First-principles data

formula	symmetry	method	theoretical bandgap energy [eV]
CdSiSb2	P4/mmm, No. 123	rev-vdW-DF2	0.00